{"compound": "YCoMnO5", "space_group": "Pbam", "method": "r2SCAN+U", "magnetization M [μB per atom]": 0.00}
{"compound": "Mo3Zr2O10", "space_group": "P-1", "method": "r2SCAN", "magnetization M [μB per atom]": 0.00}
{"compound": "TcV2CaO8", "space_group": "C2/m", "method": "HSE06", "magnetization M [μB per atom]": 0.00}
{"compound": "Fe3Sb2", "space_group": "P-6m2", "method": "r2SCAN+rVV10", "magnetization M [μB per atom]": 1.50}
{"compound": "GaInMn3As4", "space_group": "P21/m", "method": "r2SCAN+rVV10", "remark": "the magnetic order is undecided", "magnetization M [μB per atom]": 1.19}
{"compound": "ordered Sc0.75Al0.25N", "space_group": "P3m1", "method": "r2SCAN", "magnetization M [μB per atom]": 0.00}
{"compound": "FeNiSe4", "space_group": "P2/m", "method": "r2SCAN", "magnetization M [μB per atom]": 0.00}
{"compound": "Zn2FeHf", "space_group": "P3m1", "method": "r2SCAN", "remark": "the magnetic order is undecided", "magnetization M [μB per atom]": 0.36}
{"compound": "Mo19O48", "space_group": "P2", "method": "r2SCAN+U", "remark": "the magnetic order is undecided", "magnetization M [μB per atom]": 0.03}
{"compound": "Cu5LaSi", "space_group": "P-62m", "method": "r2SCAN", "magnetization M [μB per atom]": 0.00}
{"compound": "Ga3CuO6", "space_group": "Pmna", "method": "r2SCAN", "magnetization M [μB per atom]": 0.00}
{"compound": "ZnPd5CoS2", "space_group": "I-4m2", "method": "PBEsol", "magnetization M [μB per atom]": 0.00}